C on Si's site next to Mg on Si's site in 4H-SiC in P63mc (4H polytype, charge -2, C1 symmetry, local vibrational mode: the 4th highest of 4, mostly of atoms other than the defect's C, in a phonon gap) was studied in r²SCAN (remark: its lab check passed, but had no case like this), where its harmonic isotopic shift Δν relative to ¹²C on ¹³C labeling of the defect's C atom equals -1.1 1/cm. Within r²SCAN, the B–As complex (BGa–AsN) in wurtzite gallium(III) nitride (charge +1, Cs symmetry, local vibrational mode: the 2nd highest of 7) is found to have an isotopic shift Δν in the harmonic approximation (¹⁰B relative to ¹¹B at the B atom of the defect) of 22.5 1/cm. The vacancy–Si complex (VAs–SiAs) in zinc-blende gallium(III) arsenide (charge 0, C1 symmetry, local vibrational mode: the 2nd highest of 3) was studied in r²SCAN, where its isotopic shift Δν in the harmonic approximation (³⁰Si relative to ²⁸Si at the Si atom of the defect) equals -10.8 1/cm. Within r²SCAN, the Si–N complex (SiGa–NO) in monoclinic gallia (charge 0, at a 4-fold site of O and a 4-fold site of Ga, Cs symmetry, local vibrational mode: the 2nd highest of 4) (remark: its lab check passed, but had no case like this; may lie within the host's longitudinal optical band) is found to have an isotopic shift Δν in the harmonic approximation (³⁰Si relative to ²⁸Si at the Si atom of the defect) of -10.0 1/cm. The Ta–Si complex (TaZr–SiZr) in monoclinic zirconium oxide in P2₁/c, monoclinic (charge +1, C1 symmetry, local vibrational mode: the highest of 2, mainly a stretch of O-Si) was studied in r²SCAN (remark: its lab check passed, but had no case like this), where its isotopic shift Δν in the harmonic approximation (³⁰Si relative to ²⁸Si at the Si atom of the defect) equals -5.9 1/cm and its ¹⁶O → ¹⁸O isotope shift of the harmonic frequency for an O atom 1.64 Å from the defect Si atom equals -37.1 1/cm. The H–Ti complex (Hᵢ–Ti(Hf)) in polar orthorhombic hafnium dioxide in Pca2₁, orthorhombic (charge -3, C1 symmetry, local vibrational mode: the 2nd highest of 3) was studied in r²SCAN, where its H→D isotope shift of the defect's harmonic vibrational frequency equals -399.5 1/cm and its ratio of harmonic wavenumbers before and after replacing the H atom in the defect with deuterium equals 1.396. Within r²SCAN, the O–N complex (OP–NP) in zinc-blende gallium(III) phosphide (charge -1, C1 symmetry, local vibrational mode: the 2nd highest of 5) (remark: the cell may be too small) is found to have an isotopic shift in harmonic frequency when the defect's ¹⁶O is replaced by ¹⁸O of -26.2 1/cm. Within r²SCAN, the N–Al complex (NO–AlSc) in bixbyite scandium(III) oxide (charge +4, C1 symmetry, local vibrational mode: the highest of 6 found about its light atoms) (remark: its lab check passed, but had no case like this) is found to have a change in harmonic vibrational frequency on ¹⁵N labelling of the ¹⁴N atom of the defect of -25.3 1/cm. The Li–Si complex (Liᵢ–Si(Ge)) in alpha-germanium (at the measured lattice, charge +1, C2v symmetry, local vibrational mode: the 4th highest of 6, shared by the defect's Si and Li) was studied in r²SCAN, where its Δω_harm (⁷Li → ⁶Li at the defect) equals 21.3 1/cm and its isotopic shift Δν in the harmonic approximation (³⁰Si relative to ²⁸Si at the Si atom of the defect) equals -1.9 1/cm.